DFT results

Crystal & Space group & Case & Method & Remark & Result \\
\hline
Hf2TaCN2 & I4/mmm & - & DFT (r2SCAN) & - & resistivity times mean free path, ρλ (along c) 28.03 10⁻¹⁶ Ω m² \\
BaIn5 & P6/mmm & - & DFT-PBEsol & - & resistivity times mean free path, ρλ (along c) 26.83 10⁻¹⁶ Ω m² \\
Au2In3Sn & P-4m2 & - & DFT-PBEsol & - & resistivity times mean free path, ρλ (along c) 14.75 10⁻¹⁶ Ω m² \\
rhombohedral CuAl$_{4}$ & R-3m, #166 & - & DFT (r2SCAN) & - & resistivity times mean free path, ρλ (along c) 8.027 10⁻¹⁶ Ω m² \\
YTi2 & R-3m & on the lattice of YSc2 & DFT-PBEsol & - & resistivity times mean free path, ρλ (along c) 24.70 10⁻¹⁶ Ω m² \\
hexagonal Ti$_{2}$Pd$_{2}$InGa & P-6m2, #187 & - & DFT-PBEsol & - & resistivity times mean free path, ρλ (along c) 4.992 10⁻¹⁶ Ω m² \\
ScHf2Pt3 & P4/mmm & - & DFT-PBEsol & - & resistivity times mean free path, ρλ (along c) 9.831 10⁻¹⁶ Ω m² \\
trigonal Y$_{2}$ZrCu$_{3}$ & P-3m1, #164 & - & DFT (r2SCAN) & - & resistivity times mean free path, ρλ (along c) 16.86 10⁻¹⁶ Ω m² \\
tetragonal LaTaSi & P4/nmm, #129 & - & DFT-PBEsol & - & resistivity times mean free path, ρλ (along c) 35.76 10⁻¹⁶ Ω m²; Poisson's ratio (Hill average) 0.361 \\
tetragonal LaAuZnGa$_{2}$ & I-4m2, #119 & cell parameters taken from LaCuZnGa$_{2}$ & DFT-PBEsol & - & resistivity times mean free path, ρλ (along c) 11.09 10⁻¹⁶ Ω m² \\
LaMgAg2In2 & P-3m1 & on the lattice of SrMgAg2In2 & DFT (r2SCAN) & - & resistivity times mean free path, ρλ (along c) 17.88 10⁻¹⁶ Ω m² \\
tetragonal Y$_{3}$RuNi$_{2}$ & P4/mmm, #123 & cell parameters taken from Y$_{3}$RuAu$_{2}$ & DFT-PBEsol & - & resistivity times mean free path, ρλ (along c) 10.94 10⁻¹⁶ Ω m² \\
tetragonal BaScSi & P4/nmm, #129 & - & DFT (r2SCAN) & - & resistivity times mean free path, ρλ (along c) 21.68 10⁻¹⁶ Ω m² \\
tetragonal Zr$_{3}$ZnAl$_{2}$ & P4/mmm, #123 & - & DFT-PBEsol & - & resistivity times mean free path, ρλ (along c) 20.54 10⁻¹⁶ Ω m² \\
tetragonal MoSi$_{2}$ & P4/mmm, #123 & cell parameters taken from MoAl$_{2}$ & DFT (r2SCAN) & - & resistivity times mean free path, ρλ (along c) 8.134 10⁻¹⁶ Ω m² \\
trigonal MgLaCu$_{2}$Ge$_{2}$ & P-3m1, #164 & - & DFT (r2SCAN) & - & resistivity times mean free path, ρλ (along c) 14.81 10⁻¹⁶ Ω m² \\
hexagonal CaPtGa & P6$_{3}$/mmc, #194 & - & DFT-PBEsol & - & resistivity times mean free path, ρλ (along c) 13.44 10⁻¹⁶ Ω m² \\
tetragonal CaRhGeSi$_{2}$ & I4mm, #107 & - & DFT (r2SCAN) & - & resistivity times mean free path, ρλ (along c) 16.58 10⁻¹⁶ Ω m² \\
tetragonal Mg$_{2}$Ga & P4/nmm, #129 & cell parameters taken from Mg$_{2}$Si & DFT-PBEsol & - & resistivity times mean free path, ρλ (along c) 15.82 10⁻¹⁶ Ω m² \\
Ni2PdZn3 & P4/mmm & on the lattice of Rh2PdZn3 & DFT (r2SCAN) & - & resistivity times mean free path, ρλ (along c) 10.10 10⁻¹⁶ Ω m² \\
tetragonal Mg$_{4}$AgCu & I422, #97 & - & DFT-PBEsol & - & resistivity times mean free path, ρλ (along c) 12.09 10⁻¹⁶ Ω m² \\
hexagonal TaZrVN$_{3}$ & P-6, #174 & - & DFT (r2SCAN) & - & resistivity times mean free path, ρλ (along c) 13.53 10⁻¹⁶ Ω m² \\
hexagonal BaCuSi & P6$_{3}$/mmc, #194 & - & DFT (r2SCAN) & - & resistivity times mean free path, ρλ (along c) 41.61 10⁻¹⁶ Ω m² \\
rhombohedral MgHf$_{2}$C & R-3m, #166 & - & DFT (r2SCAN) & - & resistivity times mean free path, ρλ (along c) 29.90 10⁻¹⁶ Ω m² \\
tetragonal HfNi$_{2}$Si$_{2}$ & I4/mmm, #139 & +1% [001] uniaxial strain & DFT-PBEsol & - & resistivity times mean free path, ρλ (along c) 7.098 10⁻¹⁶ Ω m²; energy relative to the unstrained cell 0.673 meV/atom; uniaxial stress, positive in tension 1.697 GPa \\
tetragonal VAgSi$_{2}$ & P4/mmm, #123 & - & r²SCAN+D3(BJ)-ATM & - & resistivity times mean free path, ρλ (along c) 33.56 10⁻¹⁶ Ω m² \\
rhombohedral Zr$_{2}$Pd$_{3}$Si & R-3m, #166 & - & DFT (r2SCAN) & - & resistivity times mean free path, ρλ (along c) 12.80 10⁻¹⁶ Ω m² \\
trigonal BaLaAg$_{2}$Sb$_{2}$ & P-3m1, #164 & - & DFT-PBEsol & doubtful & resistivity times mean free path, ρλ (along c) 114.6 10⁻¹⁶ Ω m² \\